| compound | case | theory | remark | binding energy offset of the zinc 2p3/2 photoemission peak from the substrate's own peak [eV] | Zn 2p3/2 XPS shift due to initial-state effects, measured from the substrate's own peak [eV] | final-state (screening) contribution to the Zn 2p3/2 binding energy shift from the substrate line [eV] |
|---|---|---|---|---|---|---|
| fluorinated wurtzite ZnO(10-10), with 11.9 F per nm² | surface Zn atom (bonded to 2 O and F, and to 2 F of the adsorbate; 2.5 Å below the adsorbate-free surface's top heavy atom) beside reacted NF3 (split into NO (with O from the slab, with no bond to the surface) and 3 × F (on Zn)), coverage 0.75 per nm² | r2SCAN ΔSCF on r2SCAN+rVV10 geometries | its lab check passed, but had no case like this; the surface is metastable, as it has a lower form; other products may be lower | 0.77 | 0.22 | 0.55 |